loss of one H atom from adsorbed CHCCHCCF2 to the surface, forming CCCHCCF2* and H*, on Al-terminated CuAl2(001) (θ phase) / harmonic transition-state theory on r²SCAN+rVV10//rev-vdW-DF2 (remark: the same calculation in rev-vdW-DF2 missed its lab check on barriers) / log₁₀ of the forward rate constant kf (s⁻¹) at 200 °C: -0.1 / log₁₀ of the forward rate constant kf (s⁻¹) at 300 °C: 2.2 / log₁₀ of the forward rate constant kf (s⁻¹) at 400 °C: 3.9 / log10 kb (s⁻¹ per site, unit coverages) at 300 °C: 5.6 / log10 of the reaction probability per incident gas molecule at 300 °C: 0.0
alpha-quartz SiO2 [P3221], Al on Si's site next to F on O's site, charge -1, spin 1/2, about C1 symmetry, nucleus: O with 2 Si at 1.61 to 1.65 Å, 1.65 Å from the atom with the most spin / r²SCAN on HSE06 geometries (remark: this charge is never the stable one) / ¹⁷O quadrupolar coupling constant CQ: -4.25 MHz / net unpaired spin inside the atomic Voronoi polyhedron: 0.108 electrons
the aqueous equilibrium [Zn(C2H7NO)(H2O)4]²⁺ + C2H7NO ⇌ [Zn(C2H7NO)2(H2O)2]²⁺ + 2 H2O, ligand, in any protonation state: ethanolamine / ωB97M-V/SMD//B3LYP-D4 with no outer waters (remark: this method missed its lab check; the method's mean absolute error on like measurements is 8.1 log units) / base-10 logarithm of the binding constant K at 25 °C: 5.8 / ΔrG° at 25 °C: -33.2 kJ/mol
amorphous InZnO_x (In/Zn = 5/1), O atom (bonded to 3 In; 3.70 Å from the defect) at an O vacancy (charge 0; the missing O was bonded to 3 In and 1 Zn; nearest metals In at 1.8 Å, Zn at 2.4 Å, In at 2.6 Å, In at 2.7 Å and In at 3.0 Å) / HSE06 on r²SCAN geometries (remark: such values missed their lab check; a learned potential made the glass; it may ionize in a larger cell) / C_Q(¹⁷O): 6.03 MHz
gaseous SiH3(OMe), name: methoxysilane / ωB97X-D3(BJ) / max. bond angle H-Si-O: 111 deg
gallium antimonide (GaSb), Sn substituting for Ga, charge state +1, free-carrier scattering neglected, defect concentration 1 × 10²⁰ cm⁻³ / HSE06 (partly with r²SCAN force constants) + T-matrix and Boltzmann transport (remark: the same calculation in r2SCAN missed its lab check on dopants that give free carriers; the defect's scattering is probably a little low) / relative lowering of the 300 K lattice thermal conductivity: 20 % / extra thermal resistivity at T = 300 K: 6.3 m K/kW
aqueous Ga(OH)F(H2O)-OGa(OH)2(H2O) + F⁻ reaction (Ga–O cleavage, Ga2O3 cluster model), 3 added explicit waters, c(etchant) = 1 mol/L, via initial addition of the new group to the metal / ωB97M-V/C-PCM//B3LYP-D4 (remark: this method missed its lab check; includes the metal's uptake of water; the metal may hold too few waters; forms with a further bridge, which can be much lower, were left out) / ΔG(separated reactants → reactant complex) at 25 °C: -17.0 kJ/mol / free energy of TS1 (Ga–F formation with H transfer) relative to the isolated reactants at 25 °C: -16.3 kJ/mol / relative free energy of the pre-cleavage intermediate carrying a new non-aqua ligand on the metal (25 °C, sum of isolated reactants set to zero): -43.1 kJ/mol / relative free energy of TS2 at 25 °C (Ga-O cleavage, separated reactants taken as zero): -23.9 kJ/mol / Gibbs free energy change from the separated reactants to the product complex at 25 °C: -29.5 kJ/mol
gas-phase dissociative electron attachment e⁻ + GaH2(SiMe3) → GaH2 + SiMe3⁻ / CCSD(T)//ωB97X-D3(BJ) (remark: not checked against measurements) / 0 K thermochemical limit for the reaction: 2.06 eV
bare (100)-oriented germanium surface with asymmetric dimers in a primitive (2×2) pattern, C atom (in C9H24HfN3; bonded to 3 H and C; C-C 1.51 Å; one of 2 alike) of the adsorbed product of the step Hf(NEtMe)4 → Hf(NEtMe)3* + NEtMe*, surface coverage 0.78 nm⁻² / HSE06 ΔSCF on r²SCAN+rVV10 geometries (remark: its lab check passed, but had no case like this; the product may have lower forms) / C 1s core ionization energy (relative to the vacuum level of the surface with no adsorbate, calibrated using one experimental peak): 289.56 eV
Ru monomer at an A step (square microfacet) on Ru(0001), with Bi at every third edge site / transition-state theory on r²SCAN+rVV10 with PBEsol's prefactor (remark: this method missed its lab check on barriers; the adatom is metastable, as it's lower once it enters or rearranges the surface; functionals disagree on its spin; the slab's magnetism may be an artefact; the added element's arrangement is assumed; the prefactor is assumed, and may be tenfold off) / step-down rate per path via exchange with a step-edge atom at 25 °C: 280000 s⁻¹ / step-down rate per path via exchange with a step-edge atom at 100 °C: 7.4e+06 s⁻¹ / step-down rate per path via exchange with a step-edge atom at 250 °C: 3e+08 s⁻¹ / step-down rate per path via exchange with a step-edge atom at 400 °C: 2.4e+09 s⁻¹
otherwise H-covered diamond(111), reaction C2H4(g) → C2H4* (addition to dangling bonds; one C atom bonds to the bare site) at a bare C atom, a neighbouring C bears H, 0.88 nm² cell / transition-state theory on ωB97M-V//r²SCAN+rVV10 (remark: r2SCAN+rVV10 missed its lab check on barriers; a barrierless path may exist) / log rate (base 10, s⁻¹ per free site) with the gas at 1 Torr as the initial state, at 700 °C: 1.1 / log rate (base 10, s⁻¹ per free site) with the gas at 1 Torr as the initial state, at 900 °C: 1.4 / log rate (base 10, s⁻¹ per free site) with the gas at 1 Torr as the initial state, at 1100 °C: 1.6
EtOH adsorbed on θ-TaN(0001), with a full layer of NH in the places of the next N, coverage 1.12 per nm², intact / r²SCAN+rVV10 (remark: not checked against measurements; an idealized termination) / adsorption energy, defined as E(adsorbate/surface) − E(surface) − E(free adsorbate): -0.48 eV
a-Al2O3-coated a-SiO2, Al atom (bonded to 4 O at 1.75 to 1.80 Å; 2.4 Å from the defect's centre; 4.2 Å into the amorphous Al2O3 from the interface) at an O vacancy (charge +2; 4.4 Å into the amorphous Al2O3 from the interface) in a stack / HSE06 ΔSCF (remark: atoms' shifts narrowly missed their lab check; one small model of the interface; includes a wider rearrangement of the stack; the frozen core made Al's shifts 12% off in test molecules; not converged with the cell's size) / Al 2p XPS peak shift toward higher binding energy from the average position inside the amorphous Al2O3 before the defect is introduced: 1.53 eV
adsorbate-free CoSi2(111) cut to expose an intact Si-Co-Si sandwich layer, surface Co atom (bonded to 7 Si, and to Si of the adsorbate; 0.6 Å below the adsorbate-free surface's top heavy atom) beside intact adsorbed Si(OEt)4, surface coverage 0.91 nm⁻² / r²SCAN ΔSCF on r²SCAN+rVV10 geometries (remark: its lab check passed, but had no case like this) / XPS chemical shift of Co 2p3/2 from the substrate component: 0.33 eV / initial-state contribution to the Co 2p3/2 core-level shift relative to the substrate peak: 0.28 eV / final-state relaxation term in BE(Co 2p3/2) − BE(substrate Co 2p3/2): 0.05 eV
the aqueous cleavage of the Si-N bond of Si(OH)2-NH in the ring Si(OH)2NH(SiH2NH)2 (a cluster model of silicon nitride) by H3PO4, 3 further explicit waters, etchant at 1 mol/L, associative path / r²SCAN-D4/SMD//B3LYP-D4 (remark: this method missed its lab check) / ΔG(separated reactants → reactant complex) at 25 °C: 3.4 kJ/mol / ΔG of TS1 for Si-O bond formation at 25 °C with respect to the separate reactants: 25.2 kJ/mol / relative Gibbs energy of intermediate 1 (adduct, 25 °C, separated reactants = 0): 2.1 kJ/mol / G(INT2, adduct) − G(separated reactants) at 25 °C: 7.5 kJ/mol / Gibbs free energy of the second transition state (H transfer) relative to the separated reactants at 25 °C: 5.4 kJ/mol / G(INT3, adduct) − G(separated reactants) at 25 °C: 7.9 kJ/mol
alpha-Al2O3, Au substituting for Al, q = +2 / PBEsol / on-site force constant of Au along the softest direction: 48.2 eV/Å² / middle eigenvalue of the on-site force-constant matrix of Au: 53.1 eV/Å² / on-site IFC of Au (stiffest axis): 53.1 eV/Å²